DFT results

crystal; symmetry; system; functional; result
ScVSn; P4/nmm; 119Sn Mössbauer spectrum; r²SCAN; "Sn isomer shift relative to CaSnO3 or SnO2 1.72 mm/s; QS(Sn) 0.00 mm/s; electric field gradient Vzz at Sn 0.018 ×10²¹ V/m²; tin electric field gradient (EFG) asymmetry parameter 0.00"
Y2Ir4SnGe3; P-4m2; 119Sn Mössbauer spectrum; r²SCAN; "Sn isomer shift relative to CaSnO3 or SnO2 1.43 mm/s; QS(Sn) 0.81 mm/s; electric field gradient Vzz at Sn -9.78 ×10²¹ V/m²; tin electric field gradient (EFG) asymmetry parameter 0.00"
Pd4CuSn; C2/m; 119Sn Mössbauer resonance; r²SCAN; "Sn isomer shift relative to CaSnO3 or SnO2 1.46 mm/s; QS(Sn) -0.35 mm/s; electric field gradient Vzz at Sn 4.18 ×10²¹ V/m²; tin electric field gradient (EFG) asymmetry parameter 0.33"
KBiSnI6; P312; 119Sn Mössbauer resonance; r2SCAN+rVV10; "Sn isomer shift relative to CaSnO3 or SnO2 4.08 mm/s; QS(Sn) 0.00 mm/s; electric field gradient Vzz at Sn 0.056 ×10²¹ V/m²; tin electric field gradient (EFG) asymmetry parameter 0.00"
RhPtSn2; P-3m1; 119Sn Mössbauer resonance; r²SCAN; "Sn isomer shift relative to CaSnO3 or SnO2 1.76 mm/s; QS(Sn) -0.58 mm/s; electric field gradient Vzz at Sn 7.01 ×10²¹ V/m²; tin electric field gradient (EFG) asymmetry parameter 0.00"
Pd6Cu2Sn; C2/m; 119Sn Mössbauer resonance; r²SCAN; "Sn isomer shift relative to CaSnO3 or SnO2 1.48 mm/s; QS(Sn) 0.67 mm/s; electric field gradient Vzz at Sn -8.04 ×10²¹ V/m²; tin electric field gradient (EFG) asymmetry parameter 0.20"
BaCa2Sn; Cmcm; 119Sn Mössbauer spectrum; r²SCAN; "Sn isomer shift relative to CaSnO3 or SnO2 1.83 mm/s; QS(Sn) 0.47 mm/s; electric field gradient Vzz at Sn -5.61 ×10²¹ V/m²; tin electric field gradient (EFG) asymmetry parameter 0.22"
Ba2In7Sn; P-4m2; 119Sn Mössbauer resonance; r²SCAN; "Sn isomer shift relative to CaSnO3 or SnO2 2.42 mm/s; QS(Sn) 1.16 mm/s; electric field gradient Vzz at Sn -14.0 ×10²¹ V/m²; tin electric field gradient (EFG) asymmetry parameter 0.00"
SrSnP; P4/nmm; 119Sn Mössbauer spectrum; r2SCAN+rVV10; "Sn isomer shift relative to CaSnO3 or SnO2 2.31 mm/s; QS(Sn) 1.63 mm/s; electric field gradient Vzz at Sn -19.6 ×10²¹ V/m²; tin electric field gradient (EFG) asymmetry parameter 0.00"
Ag4Au4Sn; I4/mmm; 119Sn Mössbauer resonance; r²SCAN; "Sn isomer shift relative to CaSnO3 or SnO2 2.03 mm/s; QS(Sn) 0.09 mm/s"
CoInSn2Te; P4/mmm; 119Sn Mössbauer spectrum; r2SCAN+rVV10; "Sn isomer shift relative to CaSnO3 or SnO2 2.69 mm/s; QS(Sn) 4.45 mm/s; electric field gradient Vzz at Sn -53.6 ×10²¹ V/m²; tin electric field gradient (EFG) asymmetry parameter 0.06"
Tl4SnSe3; I4/mcm; 119Sn Mössbauer spectrum; r2SCAN+rVV10; "Sn isomer shift relative to CaSnO3 or SnO2 3.70 mm/s; QS(Sn) 0.26 mm/s; electric field gradient Vzz at Sn -3.14 ×10²¹ V/m²; tin electric field gradient (EFG) asymmetry parameter 0.00"
Pd2InSn; Pmmn; 119Sn Mössbauer resonance; r²SCAN; "Sn isomer shift relative to CaSnO3 or SnO2 2.00 mm/s; QS(Sn) -0.66 mm/s; electric field gradient Vzz at Sn 7.89 ×10²¹ V/m²; tin electric field gradient (EFG) asymmetry parameter 0.27"
HoAuSn; F-43m; 119Sn Mössbauer spectrum; r²SCAN; "Sn isomer shift relative to CaSnO3 or SnO2 1.72 mm/s; QS(Sn) 0.00 mm/s"
Y2Cu2Sn; Cmmm; 119Sn Mössbauer resonance; r²SCAN; "Sn isomer shift relative to CaSnO3 or SnO2 1.81 mm/s; QS(Sn) -1.29 mm/s; electric field gradient Vzz at Sn 15.3 ×10²¹ V/m²; tin electric field gradient (EFG) asymmetry parameter 0.33"
MgZnSnO4; Imma; 119Sn Mössbauer resonance; r²SCAN; "Sn isomer shift relative to CaSnO3 or SnO2 0.24 mm/s; QS(Sn) 0.88 mm/s; electric field gradient Vzz at Sn -10.1 ×10²¹ V/m²; tin electric field gradient (EFG) asymmetry parameter 0.57"
LaSnOS2; P4/nmm; 119Sn Mössbauer resonance; r²SCAN; "Sn isomer shift relative to CaSnO3 or SnO2 2.57 mm/s; QS(Sn) 1.64 mm/s; electric field gradient Vzz at Sn -19.8 ×10²¹ V/m²; tin electric field gradient (EFG) asymmetry parameter 0.00"
Sc2Ru3Sn; Cmmm; 119Sn Mössbauer spectrum; r²SCAN; "Sn isomer shift relative to CaSnO3 or SnO2 1.29 mm/s; QS(Sn) -0.67 mm/s; electric field gradient Vzz at Sn 7.98 ×10²¹ V/m²; tin electric field gradient (EFG) asymmetry parameter 0.30"
Au4AlSn; C2/m; 119Sn Mössbauer spectrum; r²SCAN; "Sn isomer shift relative to CaSnO3 or SnO2 2.39 mm/s; QS(Sn) 0.97 mm/s; electric field gradient Vzz at Sn -11.0 ×10²¹ V/m²; tin electric field gradient (EFG) asymmetry parameter 0.67"
BaCaSn2; Cmcm; 119Sn Mössbauer resonance; r²SCAN; "Sn isomer shift relative to CaSnO3 or SnO2 2.03 mm/s; QS(Sn) 1.68 mm/s; electric field gradient Vzz at Sn -19.1 ×10²¹ V/m²; tin electric field gradient (EFG) asymmetry parameter 0.64"
Dy2Sn2O7; Fd-3m; 119Sn Mössbauer resonance; r²SCAN; "Sn isomer shift relative to CaSnO3 or SnO2 0.11 mm/s; QS(Sn) -0.81 mm/s; electric field gradient Vzz at Sn 9.77 ×10²¹ V/m²; tin electric field gradient (EFG) asymmetry parameter 0.00"
Ag5Sn2Te7; C2; 119Sn Mössbauer resonance; r2SCAN+rVV10; "Sn isomer shift relative to CaSnO3 or SnO2 2.01 mm/s; QS(Sn) -0.64 mm/s; electric field gradient Vzz at Sn 7.67 ×10²¹ V/m²; tin electric field gradient (EFG) asymmetry parameter 0.10"
Ba3MgSn; P21/c; 119Sn Mössbauer spectrum; r²SCAN; "Sn isomer shift relative to CaSnO3 or SnO2 1.89 mm/s; QS(Sn) -0.41 mm/s; electric field gradient Vzz at Sn 4.65 ×10²¹ V/m²; tin electric field gradient (EFG) asymmetry parameter 0.64"
GaSnIrS2; Cm; 119Sn Mössbauer resonance; r²SCAN; "Sn isomer shift relative to CaSnO3 or SnO2 1.87 mm/s; QS(Sn) 2.72 mm/s; electric field gradient Vzz at Sn -30.1 ×10²¹ V/m²; tin electric field gradient (EFG) asymmetry parameter 0.76"
Rb4U3SnO12; Im-3m; 119Sn Mössbauer spectrum; r²SCAN; "Sn isomer shift relative to CaSnO3 or SnO2 4.21 mm/s; QS(Sn) 0.00 mm/s"
La5Al2Sn2; Cmce; 119Sn Mössbauer spectrum; r²SCAN; "Sn isomer shift relative to CaSnO3 or SnO2 1.97 mm/s; QS(Sn) -0.85 mm/s; electric field gradient Vzz at Sn 10.2 ×10²¹ V/m²; tin electric field gradient (EFG) asymmetry parameter 0.18"
TiSnBi; Fddd; 119Sn Mössbauer spectrum; r²SCAN; "Sn isomer shift relative to CaSnO3 or SnO2 2.28 mm/s; QS(Sn) 2.47 mm/s; electric field gradient Vzz at Sn -28.9 ×10²¹ V/m²; tin electric field gradient (EFG) asymmetry parameter 0.42"
Ba3Al2SnGe; Imm2; 119Sn Mössbauer resonance; r²SCAN; "Sn isomer shift relative to CaSnO3 or SnO2 1.86 mm/s; QS(Sn) 0.39 mm/s; electric field gradient Vzz at Sn -4.42 ×10²¹ V/m²; tin electric field gradient (EFG) asymmetry parameter 0.56"
Rb2SrSn2Te4; C2/m; 119Sn Mössbauer resonance; r2SCAN+rVV10; "Sn isomer shift relative to CaSnO3 or SnO2 2.89 mm/s; QS(Sn) 0.72 mm/s; electric field gradient Vzz at Sn -8.57 ×10²¹ V/m²; tin electric field gradient (EFG) asymmetry parameter 0.26"
Ca2SnS4; Ama2; 119Sn Mössbauer resonance; r2SCAN+rVV10; "Sn isomer shift relative to CaSnO3 or SnO2 1.31 mm/s; QS(Sn) -0.46 mm/s; electric field gradient Vzz at Sn 5.03 ×10²¹ V/m²; tin electric field gradient (EFG) asymmetry parameter 0.79"
Ba2AlSnTe5; Cmc21; 119Sn Mössbauer resonance; r2SCAN+rVV10; "Sn isomer shift relative to CaSnO3 or SnO2 2.83 mm/s; QS(Sn) 0.38 mm/s; electric field gradient Vzz at Sn -4.60 ×10²¹ V/m²; tin electric field gradient (EFG) asymmetry parameter 0.21"
Ag2CdSnSe2S2; C2; 119Sn Mössbauer resonance; r2SCAN+rVV10; "Sn isomer shift relative to CaSnO3 or SnO2 1.55 mm/s; QS(Sn) -0.05 mm/s; electric field gradient Vzz at Sn 0.59 ×10²¹ V/m²; tin electric field gradient (EFG) asymmetry parameter 0.83"